[harmonic transition-state theory on r2SCAN+rVV10//rev-vdW-DF2] Al(CH₃)₃Cl* → Al(CH₃)₃* + Cl* on Al/Rh-terminated RhAl(110) (remark: the same calculation in rev-vdW-DF2 missed its lab check on barriers; a pose with a barely broken bond is lower): log10 of the forward rate constant in s⁻¹ (200 °C) = 10.4, log10 of the forward rate constant in s⁻¹ (300 °C) = 10.8, log10 of the forward rate constant in s⁻¹ (400 °C) = 11.0